First-principles data

At the r2SCAN level, Ti2NbMo3N6 (R3) shows a DOS near EF (about ±0.4 eV) of 0.342 states/eV per atom. According to WC, NbCuAg (P6₃/mmc) has a DOS near EF (about ±0.4 eV) of 0.382 states/eV per atom. At the LDA level, CoGe₂ (Cmce) ((100) biaxial strain, ε = +1.5%) shows a DOS near EF (about ±0.4 eV) of 0.486 states/eV per atom, an elastic strain energy of 5.187 meV atom⁻¹ and a ⟨σ∥⟩ (tension positive) of 3.921 GPa. At the r2SCAN level, LaAu₂ZnCd (F222) shows a DOS near EF (about ±0.4 eV) of 0.497 states/eV per atom, a highest Γ-point phonon frequency of the simulation cell of 162.8 cm-1 and a LaAu₂Zn₂–LaAu₂Cd₂ mixing energy (I4/mmm endmembers as reference) of 21.74 meV atom⁻¹. At the vdW-DF-cx level, NbPt₂Ni (C2/m) shows a DOS near EF (about ±0.4 eV) of 1.174 states/eV per atom and a max. atomic spin moment ms of 0.000 μ_B. At the LDA level, Ti₂V₃S₄Se₆ (P3m1) shows a DOS near EF (about ±0.4 eV) of 0.627 states/eV per atom, a spin polarization near the Fermi level of 18.12 % and a max. atomic spin moment ms of 0.809 μ_B. According to r2SCAN, TaN (Pm-3m) has a DOS near EF (about ±0.4 eV) of 0.634 states/eV per atom and a highest Γ-point phonon frequency of the simulation cell of 642.6 cm-1. At the WC level, Sc6AlSnC2 (Fm-3m) shows a DOS near EF (about ±0.4 eV) of 0.356 states/eV per atom. According to optB88-vdW, Ca₂Pt₅AuAl₄ (Cmmm) (remark: doubtful) has a DOS near EF (about ±0.4 eV) of 0.308 states/eV per atom. According to rVV10, ordered Zr₀.₂₅Ti₀.₇₅Te₂ (R-3m) (remark: doubtful) has a DOS near EF (about ±0.4 eV) of 0.516 states/eV per atom. At the PBEsol+SOC level, Ge₂Sn₃Si₂C (Amm2) shows a DOS near EF (about ±0.4 eV) of 0.276 states/eV per atom. At the AM05 level, AlSe (Fm-3m) shows a DOS near EF (about ±0.4 eV) of 0.420 states/eV per atom and a highest Γ-point phonon frequency of the simulation cell of 176.2 cm-1. According to revTPSS, In3SbSeS (Cmcm) has a DOS near EF (about ±0.4 eV) of 0.321 states/eV per atom. At the MS1 level, Lu₆SeS₁₂ (R-3) (remark: doubtful) shows a DOS near EF (about ±0.4 eV) of 0.105 states/eV per atom. According to HSE06, Pb3Ge5 (Pmm2) has a DOS near EF (about ±0.4 eV) of 0.147 states/eV per atom. At the PBEsol level, CsSbN (C2/m) shows a DOS near EF (about ±0.4 eV) of 0.597 states/eV per atom and a highest Γ-point phonon frequency of the simulation cell of 1992 cm-1. At the HSE06 level, MgTa₃B₈ (P6/mmm) shows a DOS near EF (about ±0.4 eV) of 0.205 states/eV per atom. According to r2SCAN+rVV10+SOC, LaLuCo2Si2 (Imma) (+2.4% uniaxial strain along [100]) has a DOS near EF (about ±0.4 eV) of 0.562 states/eV per atom. According to PBEsol, Sc₃Ir₃Co₃AlIn₂ (Imm2) has a DOS near EF (about ±0.4 eV) of 0.421 states/eV per atom, an isotropic shear modulus μ (Hill approximation) of 82.65 GPa, a Hill Young's modulus EH of 214.2 GPa, a highest Γ-point phonon frequency of the simulation cell of 321.2 cm-1, a ScIrCoAl–ScIrCoIn mixing energy (F-43m endmembers as reference) of -0.687 meV atom⁻¹ and a Hill-averaged Poisson ratio of 0.296. According to r2SCAN, HfV₂Rh₉ (P-3m1) ((0001) in-plane biaxial strain of +1.6%, no out-of-plane cell relaxation) has a DOS near EF (about ±0.4 eV) of 0.719 states/eV per atom, an elastic strain energy of 13.79 meV atom⁻¹ and a ⟨σ∥⟩ (tension positive) of 9.416 GPa. At the MS1 level, TiMoSi₄C₆ (Pmm2) shows a DOS near EF (about ±0.4 eV) of 0.223 states/eV per atom. According to r2SCAN+SOC, HfInN₂ (P4/mmm) has a DOS near EF (about ±0.4 eV) of 0.272 states/eV per atom. At the PBEsol level, ordered Hf₀.₂₅Zr₀.₇₅MoN (I4mm) shows a DOS near EF (about ±0.4 eV) of 0.440 states/eV per atom, an isotropic shear modulus μ (Hill approximation) of 149.0 GPa, a Hill Young's modulus EH of 376.6 GPa, a C11 of 522.1 GPa, a C12 of 115.8 GPa and a C13 of 155.2 GPa. At the LDA level, Rh (Fm-3m) shows a DOS near EF (about ±0.4 eV) of 1.325 states/eV per atom.